Computed values

| formula | case | method | remark | result |
|---|---|---|---|---|
| Si monovacancy near the interface between Si2N2O and Si(001) | z = 3.5 Å into Si, with z = 0 at interface 1 | r²SCAN | one site in one model; one charge is only metastable; a broken-symmetry spin state; the same calculation in HSE06 missed its lab check | E(+1/0) − EV, with EV of Si -0.12 eV |
| In substituting for Si near the interface between Si3N4 and Si(001) | z = 3.9 Å into Si, with z = 0 at interface 1 | HSE | one site in one model; a metastable level; this method missed its lab check | E(+1/0) − EV, with EV of Si 0.41 eV; E(0/-1) − EV, with EV of Si 0.18 eV |